First-principles data

With r2SCAN with spin–orbit coupling, we obtain for positive charge carriers (holes) in TlH2PO4 (No. 14) a Seebeck coefficient α for a doping density of 1e+18/cm³ at 600 K of 740 uV/K, a Seebeck coefficient α for a doping density of 1e+19/cm³ at 600 K of 542 uV/K, a Seebeck coefficient α for a doping density of 1e+20/cm³ at 600 K of 346 uV/K and a Seebeck coefficient α for a doping density of 1e+21/cm³ at 600 K of 164 uV/K.

Calculations on Hg3BeSe4 (No. 121) with r2SCAN+rVV10 yield a √⟨u²⟩ per Cartesian component for Hg at 298 K of 0.186 Å, a √⟨u²⟩ per Cartesian component for Be at 298 K of 0.119 Å and a √⟨u²⟩ per Cartesian component for Se at 298 K of 0.127 Å.

Calculations on positive charge carriers (holes) in In2MoO6 (No. 136) with HSE06 with spin–orbit coupling yield a Seebeck coefficient α for a doping density of 1e+18/cm³ at 600 K of 681 uV/K, a Seebeck coefficient α for a doping density of 1e+19/cm³ at 600 K of 483 uV/K, a Seebeck coefficient α for a doping density of 1e+20/cm³ at 600 K of 289 uV/K and a Seebeck coefficient α for a doping density of 1e+21/cm³ at 600 K of 130 uV/K.

With r2SCAN+U, we obtain for α-FeO(OH) (absolute temperature 300 K) a κ_ph ∥ a of 10 W m-1 K-1, a lattice thermal conductivity along [010] of 20 W m-1 K-1 and a κ_lat (c axis) of 11 W m-1 K-1. In experiments on it, the thermal conductivity is 2.91 W/(m K) (goethite, polycrystal, 298 K).